DFT results

crystal  space group  method  remark  result
AsPd$_{2}$  Cmc2$_{1}$, no. 36  r2SCAN+SOC  The undoped crystal's own electrons and holes change the coefficient by 10 μV/K or more up to 10²¹ per cm³ at 300 K, up to 10²¹ at 600 K and up to 10²¹ at 900 K, and the second set's often at heavier doping and lower temperature too. Those values, of which some even have their sign reversed, hang on the overlap, and on giving electrons and holes the same relaxation time. r2SCAN can close a real gap. HSE06 gives these bands no gap  undoped Seebeck coefficient (a, 600 K) -7 μV/K; undoped Seebeck coefficient (b, 300 K) -4 μV/K; undoped Seebeck coefficient (b, 600 K) 1 μV/K; undoped Seebeck coefficient (b, 900 K) 7 μV/K
Ca$_{2}$O$_{2}$Sb$_{2}$Se$_{3}$  C2/m, no. 12  HSE06+SOC  -  undoped Seebeck coefficient (300 K) 50 μV/K; undoped Seebeck coefficient (600 K) 1 μV/K
MgOs3B4  Cmcm  HSE06+SOC  -  undoped Seebeck coefficient (c, 600 K) -2 μV/K; undoped Seebeck coefficient (c, 900 K) -3 μV/K
K3BAs2  C2/c  HSE06+SOC  -  undoped Seebeck coefficient (best conducting, 900 K) -746 μV/K; undoped Seebeck coefficient (second, 900 K) -588 μV/K